First-principles data

With PBEsol on r²SCAN geometries, we obtain for Pt on the Al site in cubic IrAl [Pm-3m] (remark: not checked against measurements; may not be converged with the cell's size) a dissolution energy of Pt with elemental bulk Pt and Al as reference states of 2.54 eV.
With DD-PBE0 on HSE06 geometries, we obtain for Sb on the N site in 2H-AlN (charge +2, spin 1, about Cs symmetry, nucleus: Al with 4 N at 1.84 to 1.95 Å and 1 Al at 2.58 Å, 4.68 Å from the atom with the most spin, mean of 2 alike) (remark: the isotropic part lacks core polarization) a ²⁷Al Fermi contact coupling A_iso of 5.76 MHz and a b(²⁷Al) = (A∥ − A_iso)/2 of 1.28 MHz.
Calculations on scandium on a zirconium site at a coherent twin boundary on (111) passing through the cation plane in cubic ZrN [Fm-3m] with DFT-r2SCAN (remark: not checked against measurements) yield a segregation energy at the site closest to the fault plane (negative = bound) of 0.472 eV, an E_seg at the most stable site near the fault, negative for binding of -0.045 eV and a change in fault energy per 1% of sites, estimated for a dilute random solid solution of 5.6 mJ/m².
With r²SCAN ΔSCF on r²SCAN+rVV10 geometries, we obtain for a C atom (in C9H17N2Zr; bonded to H, 2 C and Zr; one of 5 alike) of reacted ZrCp(NMe2)3 (split into C9H17FN2Zr (with F from the slab, with no bond to the surface) and C2H6N (on Si)) on SiO2(101) (α-cristobalite, 4.9 F nm⁻²) (coverage 0.61 per nm²) (remark: not checked against measurements; other products may be lower) a core-level shift of C 1s relative to C bonded to H, 2 C and Zr in gaseous ZrCp(NMe2)3 of 0.42 eV, an initial-state part of the C 1s shift (relative to C bonded to H, 2 C and Zr in gaseous ZrCp(NMe2)3) of 0.84 eV and a final-state (screening) part of the C 1s shift (relative to C bonded to H, 2 C and Zr in gaseous ZrCp(NMe2)3) of -0.42 eV.
Calculations on an In atom (bonded to 5 O at 2.03 to 2.13 Å) in non-crystalline In-Ga oxide of metal composition In:Ga = 2:1 (defect-free, quenched sample 5) with LAK on r²SCAN geometries (remark: such values missed their lab check, which had only other elements; a learned potential made the glass) yield a ¹¹⁵In nuclear quadrupole coupling constant (C_Q) of 139 MHz.
With DD-PBE0 on HSE06 geometries, we obtain for a pair made of B on the Si site and Ga on the Si site in 4H-SiC (4H polytype, charge -1, spin 1/2, on the hexagonal site of Si and the hexagonal site of Si, about C1 symmetry, nucleus: Si with 4 C at 1.89 to 1.90 Å, 1.89 Å from the atom with the most spin) (remark: the isotropic part lacks core polarization) a Si-29 contact hyperfine constant of 20.9 MHz and an A_dip(²⁹Si) (A∥ = A_iso + 2A_dip) of -1.39 MHz.
With DFT-r2SCAN, we obtain for an O atom (bonded to 2 In and 1 Ga; 1.96 Å from the defect) at interstitial H (charge +1; as a hydroxyl; nearest metals Ga at 2.4 Å, Ga at 2.5 Å, In at 2.7 Å, Ga at 2.9 Å and Ga at 3.0 Å) in amorphous multicomponent oxide with In, Ga and Zn cations in a mole ratio of 2:3:1 (remark: not checked against measurements; a learned potential made the glass; without the cell's charged background, about 0.2 eV higher per unit of positive charge; with the core hole its sign may differ) an initial-state oxygen 1s core-electron binding energy minus its mean value in the film without defects of 0.33 eV and an initial-state contribution to the O 1s binding energy shift, referenced to the same atom with no defect present of 0.30 eV.
With DFT-r2SCAN, we obtain for tantalum diffusion along the coincidence-site-lattice interface between rhodium (111) and nitrogen-terminated TiN(111) (matched at 16:13 surface cells, rotated by 13.9°, TiN strained by -0.4% and -0.4%) (remark: this method missed its lab check; an idealized interface) an Ea along [-101], with any defect formation energy included of 2.74 eV, an Ea along [1-21], with any defect formation energy included of 2.74 eV, an activation energy in the easiest direction minus the bulk value of -0.97 eV and a ΔQ + E_seg for the direction of lowest activation energy, with ΔQ = Qgb − Q_bulk of -1.93 eV.
Calculations on the reaction Ti(tfac)* + Htfac(g) → Ti(tfac)2* + H* (on O) (tfac = trifluoroacetylacetonate) at a top Ti atom (originally bonded to 5 O) on bare anatase TiO2(101) (1.55 nm² cell) with r²SCAN+rVV10 (remark: not checked against measurements; a state may be metastable; the last uptake includes an O atom's return to its site) yield a ΔE_uptake of the ligand of -1.05 eV.
Calculations on the band of the symmetric Si-Cl stretch of Cl bonded to Si (mixed with the Si-Si stretch of Si bonded to three Cl and Si; motion of the slab's own bonds; one mode per cell) at the reacting site after the step SiCl2(g) + Cl* → SiCl3* (at a surface Si atom) on Cl-covered Si(001)-2×1 (2.4 nm² cell) with rev-vdW-DF2 (remark: the product may have lower forms) yield a mean bond distance of the stretching bonds of 2.052 Å.
With optB88-vdW on rev-vdW-DF2 geometries, we obtain for an ordered monolayer of the phosphonic acid C18H39O3P (R-PO(OH)2 → RPO3H* + ½ H2, R = octadecyl) on bare Ti(0001) (4.49 molecules per nm², 1 per cell) (remark: not checked against measurements; r2SCAN+rVV10's magnetism here may be an artefact; noisy by about 0.05 eV) a substrate workfunction (WF) before SAM deposition of 4.59 eV.
Calculations on H transfer from adsorbed H2O2 to the surface, leaving adsorbed OOH, on Ir(111) already bearing 1.9 MeCp ligands per square nanometer (1.61 nm² cell) with harmonic transition-state theory on RPBE//rev-vdW-DF2 (remark: any barrier to entering the layer is left out) yield a log10 of the reactive sticking probability at 300 °C, assuming no blocking by the layer of -6.6.
Calculations on an extra Ru atom in amorphous ZnSnO3 (charge +4, Fermi level at mid-gap, mean over cells' lowest sites) with DFT-r2SCAN (remark: not checked against measurements; a learned potential made the glass; charge or spin leaves the guest in some cells) yield a formation energy in the Ru-rich limit (bulk Ru reference) of -0.65 eV and a solution energy referenced to the isolated Ru atom of -6.92 eV.
With r²SCAN on HSE06 geometries, we obtain for a pair made of Si on the Y site and a missing O atom in cubic Y2O3 [Ia-3] (charge +2, spin 1/2, on the Y site with 6 O at a mean 2.28 Å, about C1 symmetry, nucleus: Y with 5 O at 2.19 to 2.41 Å, 4.08 Å from the atom with the most spin) (remark: hardly checked against measurements for such a metal; the orbital term is left out, and may be large; the isotropic part lacks core polarization) an isotropic part of the ⁸⁹Y hyperfine tensor of -81.9 MHz and a ⁸⁹Y uniaxial hyperfine constant (A∥ − a_iso)/2 of -5.76 MHz.
With r²SCAN+rVV10, we obtain for dicobalt hexacarbonyl tert-butylacetylene adsorbed on bare β-Si3N4(0001) (coverage 0.67 per nm², intact) (remark: partly dissociated, with a bond stretched by over 18%; the surface is metastable, as it has a lower form; at best metastable, as a reacted form is lower in r2SCAN+rVV10; a bond of the surface opens) a distortion energy of the surface on adsorption of 8.73 eV, an adsorbate distortion energy of 12.17 eV, an interaction energy (E_int) of the distorted fragments, adsorbate and surface of -28.38 eV and a nonlocal correlation contribution to the adsorption energy (dispersion) of -1.16 eV.
With RPBE//rev-vdW-DF2, we obtain for SiH3Cl* dissociating into SiH2Cl* and H* on Ni/Si-terminated NiSi (111) precovered with 1.9 1-dimethylamino-2-propoxide per square nanometre (1.54 nm² cell, dmap: 1-dimethylamino-2-propoxide) (remark: the layer has a lower arrangement that the search missed) an Ea,app (from the gas-phase reactant) of 0.58 eV.
Calculations on a pair made of Cu on the Zn site and a Li interstitial in wurtzite ZnO (charge 0, Cs symmetry, local vibrational mode: the 5th highest of 7, mainly a stretch of O-Li, in a phonon gap) with DFT-r2SCAN (remark: its lab check passed, but had no case like this) yield a harmonic isotope shift for ⁷Li → ⁶Li substitution at the defect Li site of 4.1 cm⁻¹ and a harmonic wavenumber shift Δν for ¹⁸O-for-¹⁶O substitution at one oxygen atom 2.13 Å from the defect's lithium of -6.6 cm⁻¹.
Calculations on the reaction Rh(EtCp)(cod)* → Rh(cod)* + (EtCp)* on Rh(111) precovered with 10.2 H per nm² (1.57 nm² cell, cod: 1,5-cyclooctadiene) with harmonic transition-state theory on r²SCAN+rVV10//rev-vdW-DF2 (remark: the same calculation in rev-vdW-DF2 missed its lab check on clean surfaces' barriers; the path may rise further; only an estimate, as no saddle converged; the slab's lower magnetic state isn't used; may be too fast, as any rise to the separated fragments isn't counted) yield a log10(kf/s⁻¹) at 200 °C of 8.3, a log10(kf/s⁻¹) at 300 °C of 9.0 and a log10(kf/s⁻¹) at 400 °C of 9.5.
With LAK on r²SCAN geometries, we obtain for an O atom (bonded to 1 Ga and 2 Zn; 3.74 Å from the defect) at an O vacancy holding one H (charge +1; as H on metal; the missing O was bonded to 1 Ga and 2 Zn; nearest metals Zn at 1.6 Å, Zn at 1.9 Å, Ga at 2.8 Å, Ga at 3.2 Å and Ga at 3.4 Å) in amorphous Ga-Zn oxide (Ga:Zn = 1:1) (remark: such values missed their lab check; a learned potential made the glass; includes a lasting rearrangement of the glass) a NQCC C_Q for ¹⁷O of 3.96 MHz.
Calculations on the aqueous oxidation of the Si-Si bond of SiF-Si at a corner of a ten-atom cage cut from silicon and capped with H, as on a (111) face (a cluster model of silicon) by H2O2 with F⁻ (3 further explicit waters, etchant at 1 mol/L, its parts already together, multistep oxidation) with B3LYP-D4/C-PCM (remark: this method missed its lab check) yield a rise in G at 25 °C evaluated between the same two points as the ωB97M-V barrier of 78.1 kJ/mol.
Calculations on HfO2/GaN(0001) interface with a nearby nitrogen vacancy (1.5 Å into the GaN from interface 1, the Ga face, (0001), of GaN against HfO2, total charge +1, reaction: the N vacancy + H2 → 2 H on its cations) with HISS (remark: one path at one site in one model; the start was held apart, and is no minimum; may include a change elsewhere in the stack; the path dips below its end; not checked against measurements) yield a reaction energy (negative = exothermic) of -2.11 eV.
With rev-vdW-DF2, we obtain for Co(CH2CHCH2)(CO)3* → Co(CH2CHCH)(CO)3* + H* over Si-terminated CoSi2(111) in the presence of 5.4 CH3 per nm² (1.49 nm² cell) (remark: the surface itself rearranges) a C-H bond length in the transition state (breaking bond) of 1.45 Å, a transition-state imaginary-mode wavenumber with immobile slab atoms, sign dropped of 1116 cm⁻¹, a transition-state net Bader charge of the adsorbate of -2.06 e and a zero-point energy correction to the forward activation energy of -0.20 eV.
With r²SCAN+rVV10//rev-vdW-DF2, we obtain for the reaction CH3C(N)NCH2O* → CH3C(N)NCH2* + O* on Cu(111) (remark: the same calculation in rev-vdW-DF2 missed its lab check) a forward barrier Ea,fwd, referenced to the adsorbed reactant of 0.69 eV.
Calculations on a monolayer of NbOI2-type NbOClI (Cl and I on alternate bridges, with the metals paired across Cl) (relaxed from a polar start) with DFT-PBEsol (remark: the same calculation in r2SCAN+rVV10 missed its lab check) yield a ferroelectric displacement of the metal cations along the M–O chain axis of 0.073 Å.
With r²SCAN with HSE06 band edges + a polaron self-interaction correction, we obtain for Be on the La site in rhombohedral LaAlO3 (remark: r2SCAN misplaces the host's 4f levels; the host's gap may be too narrow; the carriers probably lie mostly on the host's atoms; this method missed its lab check) a (0/-) defect level above the top of the valence band of 0.91 eV and a (0/-) defect level below the bottom of the conduction band of 4.41 eV.
With r²SCAN+rVV10 on rescaled rev-vdW-DF2 geometries, we obtain for one palladium atom replacing a host atom 3.4 Å beneath the (100) face of ferromagnetic nickel (remark: the same calculation in rev-vdW-DF2 missed its lab check on pure metals) an energy to replace one nickel atom with palladium, using solid palladium and ferromagnetic solid nickel as reservoirs of 0.25 eV and an energy of the impurity at this site relative to the same kind of site 5.2 Å deep (negative means more stable here) of -0.02 eV.
Calculations on zb-Al0.67Sc0.33N:Ca,Si with Ca on 2.08% and Si on 2.08% of cation sites (stress-free, one quasi-random Al30Sc16SiCaN48 cell) with DFT-r2SCAN (remark: not checked against measurements) yield an energy relative to the wurtzite phase of 108.3 meV per formula unit.
With r²SCAN+rVV10, we obtain for a W interstitial in α-MoO3 [Pnma] (remark: this charge state isn't settled) a W–O nearest-neighbour bond length for charge +6 of 1.85 Å, a W–O nearest-neighbour bond length for charge +5 of 1.82 Å, a W–O nearest-neighbour bond length for charge +4 of 1.80 Å, a W–O nearest-neighbour bond length for charge +3 of 1.78 Å and a W–O nearest-neighbour bond length for charge 0 of 1.85 Å.
With LAK on r²SCAN geometries, we obtain for an O atom (bonded to 1 In and 2 Ga; 2.37 Å from the defect) at interstitial H (charge -1; as a hydroxyl; nearest metals Ga at 2.4 Å, Zn at 2.4 Å, Ga at 2.5 Å, Ga at 2.5 Å and In at 2.8 Å) in amorphous multicomponent oxide with In, Ga and Zn cations in a mole ratio of 1:4:1 (remark: such values missed their lab check; a learned potential made the glass; metals trap two of the electrons, and in HSE06 such forms are almost never as stable as charge +1) a NQCC C_Q for ¹⁷O of 4.89 MHz.
With LAK on r²SCAN geometries, we obtain for a Ga atom (bonded to 4 O; 2.99 Å from the defect) at an O vacancy (charge 0; the missing O was bonded to 3 In; nearest metals In at 1.6 Å, In at 2.2 Å, In at 2.6 Å, In at 2.8 Å and Ga at 3.0 Å) in non-crystalline In-Ga oxide of metal composition In:Ga = 3:1 (remark: such values missed their lab check; a learned potential made the glass) a C_Q(⁷¹Ga) of 7.9 MHz.
Calculations on the aqueous-phase reaction of Si(OH)3-OH with F⁻ that breaks the Si–O bond (1 further explicit water, etchant at 1 mol/L, associative path) with r²SCAN-D4/SMD//B3LYP-D4 (remark: this method missed its lab check; with so few waters the separated reactants lie too high, so the etchant seems too reactive) yield a free energy of the pre-reaction complex with respect to the isolated reactants at 25 °C of -22.9 kJ/mol, a Gibbs free energy of the first transition state (Si-F bond formation) relative to the separated reactants at 25 °C of -1.4 kJ/mol, a Gibbs free energy change for forming the intermediate adduct from the separated reactants at 25 °C of -14.1 kJ/mol, a Gibbs free energy of TS2 (Si–O bond cleavage with H transfer) relative to the separated reactants at 25 °C of 33.2 kJ/mol and a relative Gibbs energy of the post-reaction complex (25 °C, separated reactants as zero) of -11.4 kJ/mol.
With DFT-r2SCAN, we obtain for an O atom (bonded to 1 In, 1 Ga and 1 Zn; 3.68 Å from the defect) at interstitial H (charge -1; as a hydroxyl; nearest metals Zn at 2.5 Å, Ga at 2.5 Å, Ga at 2.6 Å, Zn at 2.9 Å and Ga at 3.1 Å) in amorphous multicomponent oxide with In, Ga and Zn cations in a mole ratio of 1:2:1 (remark: such values missed their lab check; a learned potential made the glass; it may ionize in a larger cell; metals trap two of the electrons, and in HSE06 such forms are almost never as stable as charge +1; includes a lasting rearrangement of the glass) a NQCC C_Q for ¹⁷O of 5.11 MHz and an electric field gradient asymmetry parameter of 0.39.